Relaxed structures from a DFT study of Sn on In's site next to a vacancy of Ga in InGaAs2 (P-4m2)

They can include metastable forms and reference structures, such as a clean host or a free molecule. Learned potentials proposed many of the starting structures, and made any amorphous part.

A periodic cell (As128Ga63In63Sn, charge -2), relaxed in DD-r2SCAN (8% exact exchange):
255
Lattice="-16.578 0 11.8196 16.578 0 11.8196 0 16.578 -11.8196" pbc="T T T"
As 0.02 14.531 -10.226
Ga -2.032 14.5 -8.869
Ga 2.059 14.542 -8.777
Sn 0.088 16.55 -5.975
In 4.051 16.569 -5.983
In 0.003 8.277 -5.9
In 0.01 12.412 -5.933
In 4.145 12.429 -5.905
As 0.006 6.212 -4.298
As -4.148 10.356 -4.316
As 0 10.361 -4.311
As 4.147 10.355 -4.312
As -8.293 14.505 -4.315
As -4.155 14.5 -4.321
As -0.008 14.502 -4.324
As 4.157 14.52 -4.335
As 8.289 14.511 -4.323
Ga -2.075 10.352 -2.953
Ga -6.224 14.505 -2.953
Ga -2.095 14.512 -2.955
Ga 2.104 14.511 -2.967
Ga 6.216 14.505 -2.963
Ga 10.357 14.508 -2.959
Ga -2.073 6.204 -2.944
Ga 2.073 6.181 -2.91
Ga 2.077 10.346 -2.947
Ga -10.365 14.519 -2.942
As -2.067 8.287 -1.59
As 2.073 8.282 -1.583
As -6.221 12.432 -1.591
As -2.069 12.435 -1.601
As 2.067 12.437 -1.605
As 6.217 12.433 -1.597
In -8.292 8.291 0
In -4.142 8.282 0.001
In 0.003 8.258 0.021
In 4.144 8.257 0.021
In 8.286 8.28 0.003
In -8.296 12.443 0.007
In -4.144 12.435 -0.001
In 0.002 12.432 0.002
In 4.143 12.432 -0.003
In 8.288 12.432 0.001
In 12.442 12.445 0.008
In -12.444 12.472 0.029
In -0.019 0.13 0.085
In -0.015 4.033 0.092
In 4.151 4.025 0.104
As -4.158 2.066 1.605
As -8.293 6.214 1.59
As -4.14 6.212 1.593
As 0.021 6.199 1.603
As 4.128 6.198 1.603
As 8.285 6.211 1.594
As -12.434 10.364 1.591
As -8.292 10.362 1.596
As -4.14 10.361 1.593
As 0.003 10.36 1.591
As 4.14 10.361 1.589
As 8.285 10.359 1.594
As 12.435 10.36 1.593
As -12.461 14.54 1.612
As -8.3 14.514 1.598
As -4.144 14.509 1.593
As 0.002 14.511 1.592
As 4.144 14.51 1.59
As 8.29 14.51 1.592
As 12.449 14.52 1.605
As 0.173 2.076 1.771
As 3.987 2.063 1.781
Ga -1.993 2.111 2.839
Ga -6.213 6.214 2.946
Ga -2.048 6.208 2.945
Ga 6.195 6.196 2.953
Ga -10.367 10.362 2.96
Ga -6.216 10.363 2.953
Ga -2.064 10.362 2.959
Ga 2.073 10.376 2.964
Ga 6.208 10.359 2.958
Ga 10.36 10.356 2.952
Ga -10.389 14.527 2.959
Ga -6.226 14.514 2.95
Ga -2.071 14.511 2.957
Ga 2.074 14.519 2.96
Ga 6.217 14.51 2.956
Ga 10.369 14.509 2.951
Ga 2.077 6.168 3.051
As 2.087 3.989 4.118
As 2.047 0.151 4.173
As -2.056 0.018 4.314
As -6.217 4.146 4.315
As -2.057 4.14 4.302
As 6.2 4.128 4.302
As -10.365 8.283 4.317
As -6.216 8.288 4.313
As -2.065 8.289 4.312
As 2.074 8.316 4.312
As 6.21 8.286 4.312
As 10.359 8.284 4.311
As -14.496 12.406 4.311
As -10.364 12.436 4.312
As -6.218 12.437 4.312
As -2.068 12.439 4.318
As 6.212 12.437 4.317
As 10.359 12.433 4.311
As 14.504 12.424 4.312
As 2.072 12.452 4.319
In 0.127 4.187 5.773
In 4.031 4.179 5.805
In -8.281 0.002 5.912
In -4.131 0 5.913
In 8.251 0.004 5.888
In -12.434 4.137 5.927
In -8.286 4.146 5.91
In 8.258 4.145 5.885
In 12.428 4.143 5.909
In -4.118 4.153 5.883
In -12.435 8.274 5.92
In -8.288 8.286 5.91
In -4.135 8.291 5.903
In 0.012 8.282 5.912
In 4.136 8.29 5.913
In 8.279 8.287 5.905
In 12.43 8.281 5.907
In -8.295 12.435 5.906
In -4.146 12.438 5.909
In 0.003 12.442 5.921
In 4.141 12.446 5.921
In 8.287 12.434 5.909
In 12.433 12.425 5.905
As 0.011 2.081 7.428
As 4.147 2.087 7.434
As -12.439 2.073 7.527
As -8.29 2.074 7.505
As -4.147 2.081 7.49
As 8.284 2.074 7.49
As 12.431 2.073 7.505
As -12.439 6.209 7.521
As -8.291 6.216 7.508
As -4.142 6.216 7.496
As 0.001 6.188 7.486
As 4.15 6.204 7.488
As 8.287 6.212 7.498
As 12.433 6.214 7.506
As -8.287 10.362 7.504
As -4.143 10.363 7.503
As 0.001 10.361 7.507
As 4.144 10.368 7.508
As 8.284 10.361 7.504
As -4.144 14.507 7.505
As 0.006 14.511 7.519
As 4.137 14.514 7.52
Ga -2.064 2.057 8.824
Ga 2.103 2.058 8.809
Ga 6.192 2.076 8.824
Ga -2.06 6.215 8.845
Ga 2.077 6.222 8.839
Ga -14.507 2.074 8.921
Ga -10.359 2.074 8.885
Ga -6.215 2.074 8.86
Ga 10.35 2.073 8.855
Ga 14.5 2.075 8.88
Ga -10.363 6.2 8.881
Ga -6.211 6.216 8.858
Ga 6.207 6.22 8.851
Ga 10.355 6.213 8.861
Ga -10.359 10.351 8.87
Ga -6.213 10.363 8.866
Ga -2.069 10.368 8.868
Ga 2.073 10.375 8.873
Ga 6.211 10.373 8.873
Ga 10.356 10.36 8.865
Ga -2.072 14.518 8.873
Ga 2.071 14.545 8.908
As -10.378 -0.001 10.237
As -6.217 0 10.222
As -2.068 0.004 10.217
As 2.075 0.005 10.209
As 6.214 0.007 10.209
As 10.361 0.001 10.223
As -10.386 4.142 10.247
As -6.215 4.146 10.221
As -2.059 4.13 10.198
As 2.067 4.132 10.19
As 6.212 4.141 10.209
As 10.362 4.142 10.225
As 14.525 4.146 10.24
As -10.365 8.284 10.231
As -6.217 8.289 10.224
As -2.07 8.285 10.219
As 2.073 8.289 10.22
As 6.217 8.291 10.223
As 10.361 8.288 10.225
As -6.212 12.437 10.23
As -2.067 12.438 10.23
As 2.072 12.444 10.236
As 6.206 12.442 10.237
As -14.506 4.134 10.29
In -8.298 0.011 11.816
In -4.145 0.003 11.815
In 0.008 0.001 11.811
In 4.148 0.001 11.808
In 8.283 0.003 11.809
In 12.443 0.011 11.811
In -8.296 4.136 11.815
In -4.133 4.137 11.801
In 0.009 4.14 11.802
In 4.136 4.14 11.796
In 8.281 4.143 11.809
In 12.443 4.133 11.818
In -4.141 8.287 11.815
In 0.002 8.291 11.815
In 4.143 8.294 11.816
In 0.003 12.461 11.837
In -12.415 0.125 11.906
As -8.265 2.073 13.415
As -4.127 2.074 13.411
As 0.007 2.073 13.408
As 4.14 2.074 13.406
As 8.277 2.072 13.411
As -4.138 6.21 13.405
As 0.003 6.21 13.404
As 4.14 6.21 13.403
As 0.002 10.361 13.41
Ga -10.416 2.079 14.669
Ga -6.207 2.074 14.765
Ga -2.062 2.071 14.774
Ga 2.075 2.073 14.777
Ga 6.21 2.073 14.773
Ga 10.354 2.077 14.766
Ga -6.22 6.207 14.764
Ga -2.068 6.207 14.77
Ga 2.073 6.204 14.773
Ga 6.212 6.211 14.771
Ga 2.074 10.342 14.777
Ga -2.067 10.35 14.772
As -10.388 0.022 16.12
As -6.225 0.003 16.136
As -2.069 0.003 16.141
As 2.074 0.008 16.144
As 6.216 0.003 16.14
As 10.371 0.002 16.134
As -6.218 4.143 16.134
As -2.067 4.141 16.14
As 2.073 4.139 16.142
As 6.211 4.143 16.139
As -2.069 8.279 16.137
As 2.073 8.271 16.137
In -4.154 0.002 17.729
In 0 0.008 17.747
In 4.147 0.009 17.747
In 0.001 4.139 17.746
As 0.005 2.074 19.345
As -2.054 0 22.054
As 2.072 0.012 22.109

A periodic cell (As128Ga63In63Sn, charge -2), relaxed in r2SCAN:
255
Lattice="-16.6121 0 11.8449 16.6121 0 11.8449 0 16.6121 -11.8449" pbc="T T T"
As 0.021 14.561 -10.247
Ga -2.036 14.53 -8.888
Ga 2.064 14.573 -8.796
Sn 0.089 16.585 -5.989
In 4.057 16.604 -5.997
In 0.003 8.294 -5.913
In 0.01 12.438 -5.946
In 4.153 12.455 -5.918
As 0.006 6.225 -4.306
As -4.156 10.377 -4.324
As 0 10.383 -4.319
As 4.156 10.376 -4.32
As -8.311 14.535 -4.323
As -4.164 14.529 -4.329
As -0.008 14.531 -4.333
As 8.306 14.541 -4.331
As 4.166 14.55 -4.344
Ga -2.079 10.373 -2.959
Ga 2.081 10.367 -2.954
Ga -6.237 14.535 -2.959
Ga -2.099 14.542 -2.961
Ga 2.108 14.541 -2.973
Ga 6.228 14.535 -2.969
Ga 10.378 14.538 -2.965
Ga -2.077 6.217 -2.95
Ga 2.077 6.193 -2.916
Ga -10.387 14.549 -2.948
As -2.071 8.304 -1.594
As 2.077 8.299 -1.587
As -6.234 12.458 -1.596
As -2.073 12.461 -1.605
As 2.071 12.462 -1.609
As 6.23 12.458 -1.601
In -8.309 8.308 -0.001
In -4.151 8.299 0.001
In 0.003 8.275 0.021
In 4.152 8.274 0.021
In 8.304 8.297 0.003
In -12.469 12.498 0.029
In -8.314 12.469 0.007
In -4.152 12.46 -0.001
In 0.002 12.457 0.002
In 4.152 12.457 -0.003
In 8.305 12.458 0.001
In 12.468 12.471 0.008
In -0.019 0.131 0.086
In -0.015 4.04 0.093
In 4.159 4.032 0.105
As -4.165 2.07 1.61
As -8.31 6.227 1.595
As -4.148 6.225 1.598
As 0.022 6.212 1.607
As 4.136 6.21 1.608
As 8.302 6.224 1.599
As -12.46 10.385 1.596
As -8.309 10.384 1.601
As -4.149 10.382 1.598
As 0.003 10.381 1.595
As 4.149 10.382 1.593
As 8.302 10.381 1.599
As 12.461 10.381 1.597
As -8.317 14.544 1.602
As -4.152 14.539 1.597
As 0.002 14.54 1.597
As 4.153 14.54 1.594
As 8.307 14.54 1.596
As -12.486 14.571 1.616
As 12.475 14.55 1.61
As 0.176 2.08 1.78
As 3.992 2.068 1.79
Ga -1.997 2.115 2.846
Ga -6.226 6.227 2.953
Ga -2.052 6.22 2.952
Ga 6.208 6.209 2.96
Ga -10.389 10.383 2.967
Ga -6.229 10.384 2.959
Ga -2.069 10.383 2.965
Ga 2.077 10.397 2.97
Ga 6.221 10.38 2.965
Ga 10.381 10.378 2.958
Ga -6.239 14.544 2.957
Ga -2.075 14.541 2.964
Ga 2.079 14.549 2.967
Ga 6.23 14.54 2.963
Ga 10.39 14.539 2.957
Ga -10.41 14.557 2.965
Ga 2.081 6.18 3.057
As 2.091 3.994 4.122
As 2.052 0.155 4.176
As -2.061 0.019 4.321
As -2.061 4.149 4.31
As 6.212 4.136 4.311
As -6.23 4.154 4.323
As -10.386 8.3 4.325
As -6.228 8.305 4.321
As -2.069 8.306 4.321
As 2.078 8.332 4.32
As 6.223 8.303 4.32
As 10.38 8.3 4.319
As -14.526 12.433 4.319
As 14.534 12.449 4.32
As -10.386 12.462 4.321
As -6.23 12.463 4.321
As -2.072 12.464 4.326
As 2.077 12.477 4.327
As 6.224 12.463 4.325
As 10.38 12.458 4.319
In 0.129 4.196 5.784
In 4.038 4.187 5.817
In -8.298 0.002 5.924
In -4.14 0 5.926
In 8.268 0.003 5.901
In -12.46 4.145 5.94
In -8.303 4.154 5.922
In -4.126 4.161 5.896
In 8.275 4.154 5.898
In 12.454 4.151 5.921
In -12.46 8.291 5.933
In -8.305 8.302 5.923
In -4.144 8.308 5.916
In 0.012 8.299 5.924
In 4.145 8.307 5.926
In 8.296 8.304 5.918
In 12.455 8.298 5.92
In -8.312 12.461 5.919
In -4.154 12.464 5.921
In 0.003 12.468 5.934
In 4.149 12.472 5.934
In 8.304 12.46 5.922
In 12.458 12.45 5.917
As 0.011 2.088 7.444
As 4.156 2.092 7.449
As -12.465 2.077 7.544
As -8.307 2.078 7.522
As -4.155 2.085 7.507
As 8.301 2.079 7.507
As 12.457 2.077 7.522
As -12.465 6.222 7.539
As -8.309 6.228 7.525
As -4.15 6.229 7.513
As 0.002 6.2 7.502
As 4.158 6.216 7.504
As 8.304 6.225 7.515
As 12.459 6.227 7.524
As -8.304 10.383 7.521
As -4.151 10.384 7.52
As 0.001 10.382 7.524
As 4.153 10.389 7.525
As 8.302 10.383 7.521
As -4.153 14.537 7.522
As 0.006 14.541 7.536
As 4.146 14.544 7.538
Ga -2.068 2.061 8.843
Ga 2.108 2.062 8.827
Ga 6.204 2.08 8.842
Ga -14.537 2.078 8.941
Ga -10.38 2.078 8.904
Ga -6.227 2.079 8.879
Ga 10.371 2.077 8.874
Ga 14.53 2.079 8.899
Ga -10.385 6.213 8.9
Ga -6.224 6.229 8.877
Ga -2.064 6.227 8.864
Ga 2.081 6.235 8.858
Ga 6.22 6.233 8.87
Ga 10.376 6.226 8.88
Ga -10.38 10.373 8.889
Ga -6.226 10.385 8.885
Ga -2.074 10.389 8.887
Ga 2.077 10.397 8.892
Ga 6.224 10.395 8.892
Ga 10.377 10.381 8.884
Ga -2.076 14.548 8.892
Ga 2.075 14.575 8.927
As -6.23 0 10.243
As -2.072 0.004 10.238
As 2.079 0.005 10.23
As 6.227 0.007 10.229
As 10.382 0 10.244
As -2.063 4.139 10.218
As 2.071 4.141 10.211
As 6.225 4.15 10.229
As -6.228 4.155 10.242
As 10.383 4.151 10.246
As -6.23 8.306 10.245
As -2.074 8.302 10.24
As 2.077 8.306 10.24
As 6.229 8.309 10.243
As 10.382 8.305 10.246
As -10.4 -0.001 10.259
As -14.536 4.142 10.312
As -10.408 4.15 10.269
As 14.556 4.154 10.262
As -10.387 8.301 10.252
As -6.225 12.463 10.251
As -2.072 12.464 10.251
As 2.077 12.47 10.257
As 6.219 12.468 10.258
In -8.315 0.011 11.842
In -4.154 0.003 11.84
In 0.008 0.001 11.836
In 4.157 0.001 11.834
In 8.3 0.003 11.834
In 12.469 0.011 11.836
In -8.313 4.144 11.84
In -4.141 4.145 11.827
In 0.009 4.149 11.827
In 4.145 4.149 11.821
In 12.469 4.141 11.843
In 8.298 4.151 11.834
In -4.149 8.304 11.84
In 0.002 8.308 11.84
In 4.152 8.311 11.841
In -12.441 0.127 11.933
In 0.003 12.487 11.862
As -8.283 2.078 13.445
As -4.136 2.078 13.44
As 0.008 2.077 13.437
As 4.149 2.078 13.436
As 8.294 2.077 13.44
As -4.147 6.222 13.434
As 0.003 6.223 13.434
As 4.149 6.223 13.432
As 0.002 10.383 13.44
Ga -10.438 2.084 14.701
Ga -6.22 2.078 14.796
Ga -2.066 2.075 14.805
Ga 2.079 2.077 14.808
Ga 6.222 2.077 14.804
Ga 10.375 2.081 14.797
Ga -6.233 6.22 14.795
Ga -2.072 6.22 14.802
Ga 2.077 6.216 14.805
Ga 6.225 6.224 14.802
Ga -2.071 10.371 14.804
Ga 2.078 10.364 14.809
As -10.41 0.023 16.153
As -6.238 0.003 16.169
As -2.074 0.003 16.175
As 2.078 0.008 16.178
As 6.229 0.003 16.173
As 10.392 0.002 16.168
As -2.071 4.15 16.173
As 2.077 4.148 16.176
As -6.231 4.151 16.168
As 6.224 4.151 16.173
As -2.073 8.296 16.17
As 2.077 8.288 16.171
In -4.163 0.002 17.767
In 0 0.008 17.785
In 4.155 0.009 17.785
In 0.001 4.147 17.784
As 0.005 2.078 19.388
As -2.057 0 22.101
As 2.076 0.013 22.156

A periodic cell (As128Ga63In63Sn, charge -2), relaxed in HSEsol:
255
Lattice="-16.4762 0 11.735 16.4762 0 11.735 0 16.4762 -11.735" pbc="T T T"
As 0.022 14.445 -10.156
Ga -2.019 14.413 -8.805
Ga 2.048 14.469 -8.716
In 0.003 8.229 -5.858
In 0.011 12.34 -5.891
In 4.118 12.355 -5.865
Sn 0.095 16.454 -5.94
In 4.019 16.473 -5.947
As 0.007 6.175 -4.27
As -4.122 10.293 -4.288
As 0.001 10.301 -4.284
As 4.122 10.293 -4.285
As -8.244 14.417 -4.285
As -4.13 14.412 -4.293
As -0.006 14.419 -4.301
As 4.129 14.436 -4.312
As 8.238 14.422 -4.294
Ga 2.06 6.142 -2.889
Ga -2.058 6.165 -2.92
Ga -2.061 10.289 -2.932
Ga 2.064 10.283 -2.927
Ga -10.304 14.431 -2.919
Ga -6.186 14.417 -2.932
Ga -2.08 14.426 -2.936
Ga 2.09 14.424 -2.948
Ga 6.176 14.419 -2.944
Ga 10.294 14.42 -2.937
As -2.053 8.236 -1.576
As 2.06 8.231 -1.57
As -6.183 12.356 -1.578
As -2.054 12.361 -1.589
As 2.054 12.362 -1.593
As 6.178 12.358 -1.585
In -4.107 4.106 0
In -4.116 8.231 0.001
In 0.003 8.207 0.02
In 4.118 8.205 0.02
In 8.235 8.229 0.003
In -12.367 12.396 0.029
In -8.245 12.367 0.007
In -4.117 12.359 -0.002
In 0.002 12.355 0.002
In 4.117 12.355 -0.005
In 8.237 12.357 0
In 12.366 12.369 0.009
In -0.014 0.135 0.09
In -0.011 4.002 0.098
In 4.119 3.993 0.111
As -4.121 2.053 1.594
As -8.242 6.175 1.577
As -4.114 6.173 1.58
As 0.022 6.159 1.588
As 4.101 6.157 1.589
As 8.233 6.173 1.581
As -12.358 10.301 1.577
As -8.241 10.298 1.582
As -4.115 10.298 1.579
As 0.003 10.296 1.576
As 4.115 10.296 1.574
As 8.234 10.296 1.58
As 12.359 10.296 1.578
As -8.249 14.425 1.584
As -4.118 14.42 1.579
As 0.002 14.421 1.578
As 4.119 14.42 1.576
As 8.239 14.421 1.578
As 12.373 14.432 1.592
As -12.384 14.453 1.596
As 3.926 2.049 1.79
As 0.209 2.063 1.778
Ga -1.966 2.097 2.821
Ga -6.174 6.176 2.926
Ga -2.035 6.168 2.925
Ga 6.156 6.157 2.932
Ga -10.303 10.299 2.939
Ga -6.178 10.299 2.932
Ga -2.052 10.297 2.938
Ga 2.06 10.306 2.941
Ga 6.17 10.294 2.937
Ga 10.296 10.293 2.931
Ga -10.325 14.439 2.937
Ga -6.188 14.424 2.929
Ga -2.058 14.422 2.936
Ga 2.062 14.428 2.939
Ga 6.179 14.42 2.935
Ga 10.305 14.42 2.929
Ga 2.063 6.115 3.028
As 2.037 0.189 4.12
As 2.074 3.927 4.069
As -2.042 0.02 4.286
As -6.178 4.12 4.287
As -2.043 4.113 4.275
As 6.16 4.101 4.275
As -10.301 8.232 4.288
As -6.178 8.237 4.285
As -2.052 8.237 4.284
As 6.172 8.234 4.283
As 10.296 8.232 4.283
As 2.061 8.253 4.281
As -14.407 12.342 4.279
As 14.415 12.35 4.283
As -10.3 12.361 4.283
As -6.179 12.361 4.285
As -2.055 12.362 4.29
As 2.06 12.371 4.289
As 6.173 12.36 4.288
As 10.295 12.357 4.283
In 0.132 4.156 5.726
In 8.2 0.004 5.846
In -4.092 4.127 5.842
In 4 4.148 5.758
In 8.207 4.119 5.844
In -8.23 0.002 5.87
In -4.104 0.001 5.87
In -12.358 4.112 5.884
In -8.236 4.12 5.868
In 12.352 4.117 5.867
In -12.359 8.225 5.878
In -8.238 8.234 5.869
In -4.11 8.239 5.861
In 0.012 8.228 5.868
In 4.11 8.237 5.869
In 8.228 8.235 5.862
In 12.354 8.229 5.866
In 12.356 12.349 5.862
In -8.244 12.359 5.864
In -4.119 12.362 5.867
In 0.004 12.364 5.878
In 4.115 12.368 5.879
In 8.235 12.358 5.868
As -4.122 2.069 7.435
As 0.011 2.07 7.372
As 4.121 2.075 7.377
As 8.233 2.062 7.435
As 0.003 6.145 7.426
As -4.117 6.177 7.44
As 4.122 6.16 7.427
As 8.237 6.173 7.442
As -8.236 10.299 7.448
As -4.117 10.299 7.447
As 0.001 10.295 7.45
As 8.234 10.297 7.448
As -12.363 2.06 7.47
As -8.241 2.061 7.451
As 12.356 2.06 7.45
As -12.364 6.172 7.465
As -8.243 6.176 7.454
As 12.359 6.175 7.452
As 4.119 10.302 7.45
As -4.117 14.419 7.451
As 0.007 14.421 7.462
As 4.111 14.424 7.463
Ga 2.089 2.046 8.745
Ga -2.05 2.045 8.761
Ga -10.297 2.061 8.823
Ga -6.177 2.062 8.797
Ga 6.153 2.063 8.76
Ga 10.288 2.06 8.793
Ga 14.413 2.062 8.818
Ga -10.303 6.16 8.821
Ga -6.174 6.177 8.795
Ga -2.047 6.174 8.78
Ga 2.064 6.183 8.774
Ga 6.168 6.179 8.786
Ga 10.292 6.174 8.798
Ga -10.296 10.289 8.806
Ga -6.175 10.3 8.803
Ga -2.056 10.303 8.804
Ga 2.06 10.31 8.809
Ga 6.173 10.309 8.809
Ga 10.292 10.296 8.802
Ga -2.056 14.43 8.812
Ga 2.058 14.456 8.844
Ga -14.418 2.061 8.857
As -2.056 0.005 10.147
As 2.061 0.006 10.138
As 6.176 0.008 10.138
As -2.047 4.105 10.128
As 2.053 4.107 10.12
As 6.175 4.115 10.138
As -2.057 8.233 10.147
As 2.06 8.237 10.148
As 6.178 8.238 10.15
As -10.319 0.001 10.171
As -6.181 0 10.152
As 10.299 0.001 10.153
As -14.417 4.108 10.22
As -10.329 4.114 10.183
As -6.179 4.121 10.152
As 10.3 4.116 10.156
As 14.441 4.118 10.174
As -10.303 8.233 10.16
As -6.18 8.238 10.154
As 10.298 8.236 10.155
As -6.174 12.361 10.16
As -2.054 12.361 10.16
As 2.06 12.367 10.164
As 6.168 12.365 10.167
In -8.249 0.012 11.733
In -4.12 0.003 11.73
In 0.008 0.001 11.727
In 4.122 0.001 11.724
In 8.233 0.004 11.725
In 12.369 0.012 11.728
In -8.248 4.11 11.732
In -4.108 4.111 11.717
In 0.008 4.115 11.718
In 4.11 4.115 11.712
In 8.231 4.117 11.724
In -4.115 8.236 11.729
In 0.003 8.241 11.73
In 4.118 8.243 11.731
In 8.234 8.239 11.734
In -12.343 0.13 11.827
In 0.004 12.385 11.752
As -8.225 2.06 13.319
As -4.106 2.061 13.313
As 0.006 2.061 13.31
As 4.116 2.061 13.308
As 8.23 2.06 13.313
As -4.113 6.171 13.306
As 0.003 6.173 13.306
As 4.115 6.172 13.304
As 0.002 10.299 13.311
Ga -10.367 2.066 14.566
Ga -6.175 2.061 14.66
Ga -2.051 2.059 14.668
Ga 2.062 2.06 14.671
Ga 6.173 2.06 14.667
Ga 10.296 2.064 14.661
Ga -6.182 6.169 14.658
Ga -2.056 6.17 14.665
Ga 2.06 6.168 14.668
Ga 6.174 6.173 14.665
Ga -2.054 10.288 14.666
Ga 2.061 10.285 14.67
As -10.326 0.023 16.007
As -6.187 0.003 16.023
As -2.057 0.002 16.028
As 2.061 0.006 16.031
As 6.178 0.003 16.027
As 10.308 0.002 16.022
As -6.181 4.118 16.022
As -2.055 4.116 16.027
As 2.06 4.115 16.029
As 6.173 4.117 16.026
As -2.056 8.229 16.024
As 2.06 8.225 16.024
In -4.128 0.002 17.603
In 0 0.008 17.619
In 4.121 0.008 17.62
In 0.001 4.114 17.619
As 0.005 2.061 19.204
As -2.036 0.002 21.904
As 2.06 0.013 21.954
